## Ga2O3 with an amorphous structure, O atom (bonded to 3 Ga at 1.91 to 2.01 Å), pristine structure from quench run 3
r²SCAN results
remark: such values missed their lab check; a learned potential made the glass
quadrupole coupling C_Q of ¹⁷O: 5.06 MHz
field-gradient asymmetry η: 0.67

## hydrogenated amorphous carbon with 36 atomic percent hydrogen (simulated as C96H54), one CO molecule, most favorable site in one cell, center to nearest glass atom 2.64 Å before insertion, shortest contact after insertion 2.67 Å for O–H
rev-vdW-DF2 on r2SCAN+rVV10 geometries results
remark: not checked against measurements; the glass is a bond-switching model; for the intact gas, which may also react with the glass
solution energy (from the free gas, negative if bound): -0.31 eV

## B(OiPr)3 adsorbed on hydroxylated α-Al2O3(0001), with 15.3 bridging OH per nm², adsorbed as the whole molecule, 0.73 per square nanometre
r2SCAN+rVV10 results
deformation energy of the surface: 0.04 eV
deformation energy of the adsorbate: 0.16 eV
interaction energy of the deformed adsorbate and surface: -1.15 eV
nonlocal dispersion term of the adsorption energy: -0.67 eV

## amorphous gallium zinc oxide (Ga:Zn = 5:1 in atomic ratio) with interstitial hydrogen, q = -1, hydroxyl, r(O–Ga) = 1.88 Å, r(O–Zn) = 2.20 Å, r(H···O) = 2.08 Å for the next-nearest O
r²SCAN results
remark: a learned potential made the glass; this method's wavenumbers just missed their lab check
harmonic O-H stretch wavenumber: 3750 cm-1
O-H bond length: 0.964 Å
Bader charge of H: 0.59 e

## Mg-doped antipolar orthorhombic Pbca HfO2 with 3.12% Mg on the cation sites and 1.56% charge-compensating O vacancies on the O sites, epitaxially strained to the (001) plane of the polar phase at -3% biaxial strain, in its own lowest-energy orientation, single Hf31MgO63 SQS
r2SCAN+rVV10 results
effective coordination number of Mg: 5.8
mean bond length of Mg: 2.118 Å
effective coordination number of Hf: 6.7
mean bond length of Hf: 2.122 Å
effective coordination number of O: 3.4
mean bond length of O: 2.120 Å

## Si(100)-(2×1), with one H on each dimer atom versus amorphous SiO2 with 4.1 OH per nm², initial uptake of tricarbonyl(1,3-cyclohexadiene)ruthenium with no inhibitor, precursor at 10 Pa
transition-state theory on r2SCAN+rVV10 (no better than guessing on published processes) results
remark: this method missed its lab check on sticking probabilities; first steps on ideal surfaces, not a film's selectivity; one patch of a glass that a learned potential made; the limits are for a further step that takes 1 s or no time; the slab has a lower form; this approach missed its lab check on selectivity; uptake on SiO2 may be too low
lower limit of log10 of the uptake rate on H-terminated Si over that on SiO2 (150 °C): -10.7
lower limit of log10 of the uptake rate on H-terminated Si over that on SiO2 (250 °C): -10.1
lower limit of log10 of the uptake rate on H-terminated Si over that on SiO2 (350 °C): -8.3
upper limit of log10 of the uptake rate on H-terminated Si over that on SiO2 (150 °C): -2.9
upper limit of log10 of the uptake rate on H-terminated Si over that on SiO2 (250 °C): 1.0
upper limit of log10 of the uptake rate on H-terminated Si over that on SiO2 (350 °C): 0.8

## perovskite-type LaInO3, Pnma structure fully optimized at 0 GPa, pseudocubic axes chosen so that a ≤ b ≤ c
LDA results
remark: not checked against measurements
mean bond angle at the anions that join octahedra: 143.2 degrees
largest deviation of a cell angle from 90°: 2.4 degrees

## Al/F co-substituted rutile TiO2 (1 Ti-site Al and 1 O-site F per 8 f.u.), lowest-energy configuration found, (101) film epitaxially strained to SnO2, space group P1, ideal rutile axes, single domain at 0 K and constant strain
LDA results
remark: the same calculation in r2SCAN+rVV10 missed its lab check; for one orientation of the dopants; the cell is polar, so this may be a frozen ferroelectric's response; undoped rutile TiO2 comes out much too soft
lowest principal static permittivity: 48.5
middle principal static permittivity: 62.3
highest principal static permittivity: 105

## α-cristobalite SiO2(101) with 4.9 F per nm², etch step (*O)3SiF + HF(g) + HF(g) → (*O)2SiF2 + *OH + HF(g) (HF breaking the Si-O back bond, with a second HF as the proton's relay), 1.63 nm² cell
r2SCAN+rVV10 results
remark: not checked against measurements; a better way to the gas may need less
desorption energy of the gaseous product: 0.35 eV

## clean (111) surface of iridium, Al atom (bonded to O and 2 C, and to 2 Ir of the surface) of intact adsorbed AlMe2(OiPr), surface concentration Γ = 0.98 nm⁻²
r2SCAN ΔSCF on r2SCAN+rVV10 geometries results
remark: not checked against measurements; partly dissociated, with a bond stretched by over 18%
core-level Al 2p3/2 binding-energy shift (relative to Al bonded to O and 2 C in gaseous AlMe2(OiPr), after adding the adsorbate-free surface's work function): -0.99 eV
initial-state part of the Al 2p3/2 shift (relative to Al bonded to O and 2 C in gaseous AlMe2(OiPr), after adding the adsorbate-free surface's work function): 1.75 eV
final-state (screening) part of the Al 2p3/2 shift (relative to Al bonded to O and 2 C in gaseous AlMe2(OiPr), after adding the adsorbate-free surface's work function): -2.74 eV

## InGaZnO4 with an amorphous structure, O vacancy (charge +1; the missing O was bonded to 2 In, 1 Ga and 1 Zn; nearest metals In at 1.8 Å, In at 2.1 Å, Ga at 2.1 Å, Zn at 2.7 Å and In at 3.1 Å)
r²SCAN results
remark: not checked against measurements; a learned potential made the glass
standard deviation of the whole ESR pattern from In, Ga and H hyperfine splittings: 283.4 mT
standard deviation of the whole ESR pattern from In, Ga and H hyperfine splittings (without the nucleus that adds most): 128.7 mT
participation ratio of the spin (as a share of a cell of about 170 atoms): 0.061

## (001)-oriented o-Hf0.5Zr0.5O2 (Pca2_1) between two shorted SrVO3(001) electrodes terminated by SrO planes, 8 cation planes thick, ordered alloy, cubic perovskite SrVO3 strained to fit the film, abrupt single-domain model, polarization counted from cubic fluorite
PBEsol on r2SCAN+rVV10 geometries results
remark: not checked against measurements; the electrode is strained by up to 6.8%; sensitive to spin
out-of-plane electric field in the film (negative if it opposes the polarization): 2.0 MV/cm

## wurtzite GaN (space group #186), N_i–P_N, charge state +1
r²SCAN results
remark: such values missed their lab check
initial-state N 1s binding-energy shift from the perfect crystal (one atom 2.1 Å from the defect's centre): 0.79 eV
initial-state N 1s binding-energy shift from the perfect crystal (one atom 2.2 Å from the defect's centre, the lower in value of 2 sorts there): -0.12 eV
initial-state N 1s binding-energy shift from the perfect crystal (one atom 2.2 Å from the defect's centre, the higher in value of 2 sorts there): 1.05 eV
initial-state N 1s binding-energy shift from the perfect crystal (one atom 2.4 Å from the defect's centre): 0.31 eV
initial-state N 1s binding-energy shift from the perfect crystal (one atom 2.9 Å from the defect's centre): 1.07 eV
initial-state N 1s binding-energy shift from the perfect crystal (one atom 3.9 Å from the defect's centre): 0.33 eV

## vacant N site near the junction of Si4O5N2 with the (001) surface of Si, 3-coordinated site (all Si) in amorphous Si4O5N2, 0.4 Å away from interface 1
HSE06 results
remark: one site in one model; the defect moves or rebonds away from this site; this method missed its lab check; includes rebonding
vertical level above valence band of Si (charge 0 to +1): 0.32 eV
relaxation energy after the vertical transition (charge 0 to +1): 0.71 eV
mass-weighted displacement ΔQ between the charge states (+1/0): 9.8 amu^½ Å

## beta-Si3N4, Ta_i, Q = +1, S = 1, ~S6
PBEsol on HSE06 geometries results
net spin on all the N atoms: 0.42 electrons
net spin on all the Si atoms: 0.18 electrons
net spin on all the Ta atoms: 1.41 electrons

## (CH3)3CNH2 adsorbed on the Cu (111) facet
detailed balance with unit sticking on rev-vdW-DF2 results
remark: this method missed its lab check on binding energies
log10 of the desorption rate constant in s⁻¹ (200 °C): 8.1
log10 of the desorption rate constant in s⁻¹ (300 °C): 9.6
log10 of the desorption rate constant in s⁻¹ (400 °C): 10.6